We ran DFT (r2SCAN) on tetragonal Nb₂Fe₂In (space group P4/mbm, tetragonal) and found that its density is 8.975 g/cm³, its mean distance to the nearest neighbour is 2.605 Å, its lattice constant a is 7.112 Å, its lattice constant c is 3.017 Å and its mean distance from the Fe site to its 11 nearest neighbours is 2.702 Å. We ran r2SCAN+rVV10 on trigonal PbSnSeTe (space group P3m1, trigonal) and found that its density is 5.968 g/cm³, its mean distance to the nearest neighbour is 2.864 Å, its lattice constant a is 4.095 Å, its lattice constant c is 20.40 Å and its mean distance from the Pb site to its 4 nearest neighbours is 3.154 Å. We ran DFT (r2SCAN) on TiAg3 (space group I4/mmm) and found that its density is 9.059 g/cm³, its mean distance to the nearest neighbour is 2.867 Å, its lattice constant a is 4.148 Å, its lattice constant c is 7.917 Å and its mean distance from the Ag site to its 12 nearest neighbours is 2.889 Å. When tetragonal RbLiCuSe₂ (space group I4̄m2, tetragonal) is calculated with DFT (PBEsol), the density is 4.689 g/cm³, the mean distance to the nearest neighbour is 2.661 Å, the lattice constant a is 4.074 Å, the lattice constant c is 13.39 Å and the mean distance from the Cu site to its 4 nearest neighbours is 2.452 Å. We ran DFT (r2SCAN) on trigonal V₂Co (space group P3̄m1, trigonal) (remark: doubtful) and found that its density is 7.247 g/cm³, its mean distance to the nearest neighbour is 2.488 Å, its lattice constant a is 4.123 Å, its lattice constant c is 5.006 Å and its mean distance from the Co site to its 8 nearest neighbours is 2.519 Å. We ran DFT (r2SCAN) on tetragonal B₅PN₂Sb₂ (space group I4̄m2, tetragonal) and found that its density is 5.197 g/cm³, its mean distance to the nearest neighbour is 1.900 Å, its lattice constant a is 3.179 Å, its lattice constant c is 22.55 Å and its mean distance from the N site to its 4 nearest neighbours is 1.781 Å. When monoclinic SbS₂ (space group C2/m, monoclinic) (started as C2) is calculated with r2SCAN+D3(BJ), the density is 4.332 g/cm³, the mean distance to the nearest neighbour is 2.332 Å, the lattice constant a is 15.28 Å, the lattice constant b is 3.903 Å, the lattice constant c is 11.55 Å and the β of the conventional cell is 124.2 °. When AgCu8 (space group P-31m) is calculated with DFT (r2SCAN), the density is 9.345 g/cm³, the mean distance to the nearest neighbour is 2.517 Å, the lattice constant a is 4.481 Å, the lattice constant c is 6.297 Å and the shortest distance from Ag to another atom is 2.587 Å. When tetragonal Hf₅In₂Sn (space group I4/mmm, tetragonal) is calculated with DFT (r2SCAN), the density is 12.02 g/cm³, the mean distance to the nearest neighbour is 3.093 Å, the lattice constant a is 4.374 Å, the lattice constant c is 17.92 Å and the mean distance from the Hf site to its 12 nearest neighbours is 3.116 Å. We ran DFT (r2SCAN) on Mo3Rh (space group Pm-3n) and found that its density is 10.62 g/cm³, its mean distance to the nearest neighbour is 2.554 Å, its lattice constant a is 4.962 Å and its mean distance from the Rh site to its 12 nearest neighbours is 2.774 Å. When monoclinic GaAs₅ (space group Cc, monoclinic) (at 8 GPa) is calculated with rev-vdW-DF2, the density is 6.522 g/cm³, the mean distance to the nearest neighbour is 2.493 Å, the shortest distance from Ga to its first shell of neighbours is 2.549 Å, the longest distance from Ga to its first shell of neighbours is 2.616 Å and the change in volume is -20.27 %. When Ba4Hf3RuO12 (space group P4/mmm) is calculated with DFT (r2SCAN), the density is 8.121 g/cm³, the mean distance to the nearest neighbour is 2.220 Å, the lattice constant a is 4.134 Å, the lattice constant c is 16.48 Å and the mean distance from the Ru site to its 4 nearest neighbours is 2.028 Å. When cubic Cu₄Al (space group P2₁3, cubic) (+2% biaxial strain in the (001) plane) is calculated with DFT (r2SCAN), the density is 7.531 g/cm³, the mean distance to the nearest neighbour is 2.447 Å, the shortest distance from Al to its first shell of neighbours is 2.367 Å, the longest distance from Al to its first shell of neighbours is 2.703 Å and the strain normal to the (001) plane is -2.418 %. When Fe3CuO (space group Pm-3m) is calculated with DFT (PBEsol), the density is 7.727 g/cm³, the mean distance to the nearest neighbour is 2.035 Å, the lattice constant a is 3.759 Å and the mean distance from the Fe site to its 2 nearest neighbours is 1.879 Å. When rhombohedral Hf₂SnSe₆ (space group R3̄, rhombohedral) is calculated with HSE06+D3, the density is 6.663 g/cm³, the mean distance to the nearest neighbour is 2.674 Å, the lattice constant a is 6.531 Å, the lattice constant c is 19.22 Å and the mean distance from the Sn site to its 6 nearest neighbours is 2.701 Å. We ran DFT (PBEsol) on tetragonal LaCu₂O₄ (space group I4₁/a, tetragonal) and found that its density is 6.621 g/cm³, its mean distance to the nearest neighbour is 1.966 Å, its lattice constant a is 5.840 Å, its lattice constant c is 9.707 Å and its mean distance from the La site to its 8 nearest neighbours is 2.499 Å.